O2SnZn (C2/m) was studied in r2SCAN's bands fitted to HSE06's (with spin-orbit coupling), where its bandgap of the input band structure (HSE06 with SOC) equals 2.39 eV.
Within r2SCAN's bands fitted to HSE06's (with spin-orbit coupling), schafarzikite-type MgO4Sb2 (temperature: 900, bands: hse06, carriers: holes, doping: 19) is found to have a bandgap of the input band structure (HSE06 with SOC) of 3.39 eV.
AsSb (Pnma) (temperature: 300, bands: hse06, carriers: electrons, doping: 19) was studied in r2SCAN's bands fitted to HSE06's (with spin-orbit coupling), where its bandgap of the input band structure (HSE06 with SOC) equals 0.39 eV.
Within r2SCAN's bands fitted to HSE06's (with spin-orbit coupling), AgAuSe3Si (Cc) is found to have a bandgap of the input band structure (HSE06 with SOC) of 1.85 eV.
LiSnTe3Y (Imm2) (temperature: 600, bands: hse06, carriers: holes, doping: 19) was studied in r2SCAN's bands fitted to HSE06's (with spin-orbit coupling), where its bandgap of the input band structure (HSE06 with SOC) equals 1.34 eV.
Cs2NiTe2 (Pbam) (temperature: 600, bands: hse06, carriers: electrons, doping: 21) was studied in r2SCAN's bands fitted to HSE06's (with spin-orbit coupling), where its bandgap of the input band structure (HSE06 with SOC) equals 1.71 eV.
AgCuSiTe3 (Cc) (temperature: 600, bands: hse06, carriers: electrons, doping: 19) was studied in r2SCAN's bands fitted to HSE06's (with spin-orbit coupling), where its bandgap of the input band structure (HSE06 with SOC) equals 0.82 eV.
Within r2SCAN's bands fitted to HSE06's (with spin-orbit coupling), FeTiTe (F-43m) (temperature: 300, bands: hse06, carriers: holes, doping: 19) is found to have a bandgap of the input band structure (HSE06 with SOC) of 2.01 eV.
Within r2SCAN's bands fitted to HSE06's (with spin-orbit coupling), HfSe4Sn2 (Pbam) (temperature: 900, bands: hse06, carriers: electrons, doping: 19) is found to have a bandgap of the input band structure (HSE06 with SOC) of 1.27 eV.
Within r2SCAN's bands fitted to HSE06's (with spin-orbit coupling), CuHfTe3Tl (Pnma) is found to have a bandgap of the input band structure (HSE06 with SOC) of 0.47 eV.
Within r2SCAN's bands fitted to HSE06's (with spin-orbit coupling), zinc-blende BePo (temperature: 600, bands: hse06, carriers: electrons, doping: 19) is found to have a bandgap of the input band structure (HSE06 with SOC) of 1.40 eV.
Within r2SCAN's bands fitted to HSE06's (with spin-orbit coupling), CaLa2Te4 (I-42d) is found to have a bandgap of the input band structure (HSE06 with SOC) of 1.54 eV.